Computed values

With r2SCAN, we obtain for MoTi2NbB4 (Amm2) (on the lattice of NbW2MoB4) a phonon-limited resistivity at 300 K of 16.0 μΩ cm.
Calculations on CuIrTa (Imm2) with HSE06 yield an energy of formation of -0.42 eV/atom.
Calculations on Au2GeSb (R-3m) with HSE06 yield a density of states within about 0.2 eV of the Fermi level of 0.376 states/eV per atom and a mean Fermi velocity of 11.90 10⁵ m/s.
With HSE06, we obtain for RhKTe2 (R-3m) a lattice constant a of 4.081 Å, a lattice constant c of 23.28 Å, a density of 5.894 g/cm³ and a mean distance to the nearest neighbour of 2.889 Å.
Calculations on Ta3Si2 (P4/mbm) with r2SCAN yield a volume of 15.6 Å³/atom.
Calculations on Ti2ScKO6 (Imm2) with PBEsol (remark: without LO-TO splitting) yield a top optical phonon of 793 cm-1.
With PBEsol, we obtain for In2AlMgSr2 (Cm) (+0.75% uniaxial strain along [010]) a density of states within about 0.2 eV of the Fermi level of 0.428 states/eV per atom, an energy relative to the unstrained cell of 0.336 meV/atom and a uniaxial stress, positive in tension of 0.480 GPa.
Calculations on Ni2PtGe4 (R-3m) with r2SCAN yield a lowest optical phonon at the zone centre (negative if imaginary) of 62.73 cm⁻¹.
With r²SCANh, we obtain for InMnAgTe3 (P1) (-1.5% biaxial strain in the (100) plane) a calculated band gap of 1.41 eV.
With optPBE-vdW, we obtain for PdBaP2 (Cmcm) a volume of 21.8 Å³/atom.
When Ta2O5 (β, orthorhombic) is measured, the formation enthalpy is -2047.3 kJ/mol. Calculations on B-tantalum pentoxide with r²SCAN+D3(BJ) yield an energy of formation of -3.10 eV/atom.
With PBEsol, we obtain for W2ScB6 (P6/mmm) an energy of formation of -0.53 eV/atom.
Calculations on SnHfSe4 (P2/m) with r²SCAN+D3(BJ) yield a volume of 26.0 Å³/atom.
With r2SCAN, we obtain for SrCaAuP (F-43m) a lowest optical phonon at the zone centre (negative if imaginary) of 79.23 cm⁻¹, a mean lattice thermal conductivity at 300 K of 1.218 W/(m K) and a mean lattice thermal conductivity at 300 K with a single isotope of each element of 1.222 W/(m K).
With PBEsol, we obtain for GdTeCl (P4/nmm) an elastic constant C44 of 31.92 GPa, a largest spin moment on one atom of 6.899 μB, a Poisson's ratio (Hill average) of 0.283, a longitudinal speed of sound in a polycrystal of 3.949 km/s, a transverse speed of sound in a polycrystal of 2.173 km/s and an elastic Debye temperature of 246.9 K.
With r2SCAN, we obtain for SrGa2O4 (strontium gallate) (Fd-3m) a density of 5.501 g/cm³, a mean distance to the nearest neighbour of 2.076 Å, a lattice constant a of 8.891 Å and a mean distance from the Ga site to its 6 nearest neighbours of 2.045 Å.